Simulation summary

formula	system	functional	remark	electric quadrupole interaction constant C_Q(⁶⁷Zn) [MHz]	ηQ
a-InGaZnO4 (cooling rate 3 K/ps)	Zn atom (neighbours O at 1.92, 1.99 and 2.14 Å; H at 1.66 Å; nearest metal Ga at 2.94 Å; 1.66 Å from the defect) at an O vacancy holding two H (charge 0; as two H on metals; the missing O was bonded to 3 In and 1 Zn; nearest metals Zn at 1.9 Å, In at 2.2 Å, In at 2.2 Å, In at 2.3 Å and Ga at 3.1 Å)	LAK on r2SCAN geometries	such values missed their lab check; a learned potential made the glass	19.0	0.24